First-principles data

At the GGA-PBEsol level, La8Te in P-62m (+1.5% biaxial strain in the (11-20) plane) shows a strain component in the direction normal to (11-20) of -1.352 %. According to GGA-PBE, CeOTe in P3m1 (+1.6% biaxial strain in the (11-20) plane) has a strain component in the direction normal to (11-20) of -1.086 %. According to GGA-PBEsol, Sn3Ge3Si2 in P3m1 (+0.5% biaxial strain in the (11-20) plane) has a strain component in the direction normal to (11-20) of -0.313 %. At the GGA-PBEsol level, MgZn3O4 in P3m1 (-1.2% biaxial strain in the (11-20) plane) shows a strain component in the direction normal to (11-20) of 1.362 %. At the GGA-PBEsol level, LaCu2 in P6/mmm (-1% biaxial strain in the (11-20) plane) shows a strain component in the direction normal to (11-20) of 1.039 %. According to GGA-PBEsol, Pb2HfTiO6 in R3m (+1% biaxial strain in the (11-20) plane) has a strain component in the direction normal to (11-20) of -0.760 %. At the GGA-PBE level, ZrNiAl in P-62m (-1% biaxial strain in the (11-20) plane) shows a strain component in the direction normal to (11-20) of 0.924 %. At the GGA-PBE level, Hf2TiCN2 in P3m1 (+1% biaxial strain in the (11-20) plane) shows a strain component in the direction normal to (11-20) of -0.567 %. According to GGA-PBEsol, InAlPSb in P3m1 (+0.75% biaxial strain in the (11-20) plane) has a strain component in the direction normal to (11-20) of -0.524 %. According to GGA-PBE, Ba2ZrVS6 in P-3m1 (+0.75% biaxial strain in the (11-20) plane) has a strain component in the direction normal to (11-20) of -0.428 %. According to GGA-PBE, Ga3Al2InN3P3 in P31m (+1.5% biaxial strain in the (11-20) plane) has a strain component in the direction normal to (11-20) of -1.230 %. According to GGA-PBE, SnSi6C7 in R3m (+1% biaxial strain in the (11-20) plane) has a strain component in the direction normal to (11-20) of -0.332 %. According to GGA-PBE, Cu3TeS3Cl in R3m (+1% biaxial strain in the (11-20) plane) has a strain component in the direction normal to (11-20) of -0.791 %. At the GGA-PBE level, InGaO3 in R32 (-1% biaxial strain in the (11-20) plane) shows a strain component in the direction normal to (11-20) of 0.871 %. At the GGA-PBEsol level, MgCd2S2Se in P3m1 (-1.6% biaxial strain in the (11-20) plane) shows a strain component in the direction normal to (11-20) of 1.661 %. According to GGA-PBEsol, InGa3P4 in R3m (+2.4% biaxial strain in the (11-20) plane) has a strain component in the direction normal to (11-20) of -1.263 %. At the GGA-PBEsol level, Sn5SiGe6 in P3m1 (-1% biaxial strain in the (11-20) plane) shows a strain component in the direction normal to (11-20) of 0.749 %. At the GGA-PBEsol level, Ga2AlP2N in P3m1 (-1% biaxial strain in the (11-20) plane) shows a strain component in the direction normal to (11-20) of 0.786 %. At the GGA-PBEsol level, Al2PAs in R3m (+0.75% biaxial strain in the (11-20) plane) shows a strain component in the direction normal to (11-20) of -0.469 %. According to PBE+D3(BJ), W2MoReS8 in P3m1 (+1.6% biaxial strain in the (11-20) plane) has a strain component in the direction normal to (11-20) of -0.313 %. At the GGA-PBEsol level, Pb2STe in R-3m (+0.5% biaxial strain in the (11-20) plane) shows a strain component in the direction normal to (11-20) of -0.372 %. According to GGA-PBEsol, MgZnTe2 in P3m1 (+3% biaxial strain in the (11-20) plane) has a strain component in the direction normal to (11-20) of -2.366 %. At the r²SCAN level, wurtzite aluminum monophosphide in P63mc (-1.2% biaxial strain in the (11-20) plane) shows a strain component in the direction normal to (11-20) of 0.815 %. At the GGA-PBEsol level, α-Zr2N2S (-1.2% biaxial strain in the (11-20) plane) shows a strain component in the direction normal to (11-20) of 1.072 %.